Q: What does HSE12s give for the (100) face of Ag1 Mo6 (Fmmm) (7.8 Å thin film)?
A: The density of states within about 0.2 eV of the Fermi level is 0.742 states/eV per atom.

Task: estimate the r²SCAN result for the (10-10) face of Mg1 Pd3 Sc2 (P-3m1) (4.0 Å thin film).
Answer: work function 3.51 eV

Q: What does HSE03 give for the (010) face of Al2 Mo1 Ti1 (Imm2) (6.3 Å thin film)?
A: The work function is 4.31 eV.

Task: estimate the r²SCAN result for ordered Sr2CuO2Br0.5Cl0.5I (Amm2).
Answer: formation energy -2.17 eV per atom